First-principles data

When Zr8CN2 [C2/m] is calculated with r2SCAN meta-GGA, the mass per unit volume is 6.45 g/cc, the signed distance to the hull of all other phases (positive above) is 80 meV per atom, the cohesive energy is 6.57 eV atom⁻¹ and the D(E_F) is 0.43 per eV per atom.